Computed values

HSE06 on r2SCAN geometries run on In-Ga-Zn oxide (amorphous, 1:4:1 metal atomic ratio), O atom (bonded to 1 In and 3 Ga at 1.92 to 2.20 Å), quenched sample no. 7, free of defects (remark: such values missed their lab check; a learned potential made the glass) finished: ¹⁷O NMR quadrupolar coupling parameter C_Q = 2.66 MHz
RPBE run on diffusion of the pair of substitutional C and a vacancy on Si sites along the Σ11 (113)[1-10] symmetric tilt grain boundary in fluorite CoSi2 (remark: not checked against measurements) finished: segregation energy relative to the same defect in bulk CoSi₂ (negative = favourable) = -1.82 eV